Simulation summary

With r²SCAN, we obtain for Cu1 In1 Ni2 [#47] a V/N of 13.0 A^3/atom.